Calculated properties

## tetragonal PdZr5 (P4/mmm)
r²SCAN results
bulk modulus: 104 GPa

## monoclinic HgCu2F4 (C2/c)
r²SCAN results
magnitude of ms(Cu) with SOC: 0.63 Bohr magnetons
total spin magnetic moment with spin-orbit coupling: 1.62 μB per formula unit